Calculated properties

Calculations on SiH3SiH2 on Si-precovered Mo(321) (5.4 Si/nm²) (surface cell area 1.11 nm²) with rev-vdW-DF2 (remark: a bond is so stretched that an adsorbate may be little more than its pieces) yield a net atoms-in-molecules (AIM) charge of the adsorbate of -0.56 e, a work function change upon adsorption, ΔΦ of 0.01 eV and a harmonic ν_max of the adsorbate of 2118 cm⁻¹.
Calculations on [(CH3)3Si]2NH adsorbed on clean Cu(100) (undissociated, 0.99 molecules/nm²) with r2SCAN+rVV10 yield a net QTAIM charge of the adsorbate of -0.06 e and an adsorption-induced work function change of -0.52 eV.
With rev-vdW-DF2, we obtain for MoO2Br2 adsorbed on a silicon-terminated Mo3Si(110) slab precovered with 5.9 iodine atoms per nm² (surface cell area 1.35 nm²) (remark: the layer rearranges into a higher form than its reference, and a lower one may exist) a net atoms-in-molecules (AIM) charge of the adsorbate of -2.45 e, a work function change upon adsorption, ΔΦ of 0.60 eV and a harmonic ν_max of the adsorbate of 654 cm⁻¹.
Calculations on the CHC(O)CHC(CH)O/Ir(100) adsorption system with rev-vdW-DF2 yield a net atoms-in-molecules (AIM) charge of the adsorbate of -1.04 e, a change in work function due to adsorption of one adsorbate per 1.19 nm² of -0.42 eV and a harmonic ν_max of the adsorbate of 3073 cm⁻¹.
Calculations on CH3 adsorbed on a silicon-terminated CoSi2(111) slab precovered with 9.9 chlorine atoms per nm² (surface cell area 1.12 nm²) with rev-vdW-DF2 (remark: the surface itself rearranges; the layer rearranges into a higher form than its reference, and a lower one may exist; an adsorbed state may be short-lived; the layer has a lower arrangement that the search missed; may include a further rebuilding of the surface) yield a net atoms-in-molecules (AIM) charge of the adsorbate of -0.58 e, a work function change upon adsorption, ΔΦ of -0.13 eV and a harmonic ν_max of the adsorbate of 3058 cm⁻¹.
Calculations on RuO4 on the Ge(100)-(2×1):Cl surface, one Cl on every dimer atom (undissociated, 0.78 molecules/nm²) with r2SCAN+rVV10 (remark: at best metastable, as a reacted form is lower in r2SCAN+rVV10; a bond of the surface opens) yield a net QTAIM charge of the adsorbate of -1.20 e and a VL shift upon adsorption of 0.11 eV.
Calculations on cyclo[CH2CH2CH2CH2CH2CH2CH2CH] adsorbed on Pt(111) with rev-vdW-DF2 yield a net atoms-in-molecules (AIM) charge of the adsorbate of 0.14 e, a change in work function due to adsorption of one adsorbate per 1.29 nm² of -0.85 eV and a harmonic ν_max of the adsorbate of 2969 cm⁻¹.
Calculations on CCH2CHC on O-precovered Rh(211) (5.6 O/nm²) (surface cell area 1.07 nm²) with rev-vdW-DF2 (remark: the layer rearranges into a higher form than its reference, and a lower one may exist; the search may have missed a lower arrangement of the layer) yield a net atoms-in-molecules (AIM) charge of the adsorbate of -0.43 e, a work function change upon adsorption, ΔΦ of -0.44 eV and a harmonic ν_max of the adsorbate of 3011 cm⁻¹.